* BaSeO (Cc, no. 9): DFT (PBEsol) mean distance from the O site to its first shell of neighbours 1.879 Å